Computed values

[HSE] BaCu2O2 in I41/amd: ω of the strongest Raman mode in HSE06 = 485 cm^-1, HSE06 differential Raman cross section per unit volume of the most intense peak above 50 cm⁻¹ = 31.9 10⁻⁹ per cm and steradian, total Raman scattering efficiency above 50 cm⁻¹ (HSE06, LO modes excluded) = 63.8 10⁻⁹ per cm and steradian, HSE06 area fraction of the strongest peak in the Raman spectrum = 50 %, maximum phonon frequency ω_max at Γ (HSE06, no NAC) = 607 cm^-1
[HSE] orthorhombic CaAl2SiS6 in Cmce, orthorhombic: ω of the strongest Raman mode in HSE06 = 405 cm^-1, HSE06 differential Raman cross section per unit volume of the most intense peak above 50 cm⁻¹ = 478.3 10⁻⁹ per cm and steradian, total Raman scattering efficiency above 50 cm⁻¹ (HSE06, LO modes excluded) = 1216.8 10⁻⁹ per cm and steradian, HSE06 area fraction of the strongest peak in the Raman spectrum = 39 %, maximum phonon frequency ω_max at Γ (HSE06, no NAC) = 605 cm^-1
[HSE06+D3] orthorhombic AsOCl in P2_12_12_1, orthorhombic: ω of the strongest Raman mode in HSE06 = 323 cm^-1, HSE06 differential Raman cross section per unit volume of the most intense peak above 50 cm⁻¹ = 1967.8 10⁻⁹ per cm and steradian, total Raman scattering efficiency above 50 cm⁻¹ (HSE06, LO modes excluded) = 3482.5 10⁻⁹ per cm and steradian, HSE06 area fraction of the strongest peak in the Raman spectrum = 57 %, maximum phonon frequency ω_max at Γ (HSE06, no NAC) = 842 cm^-1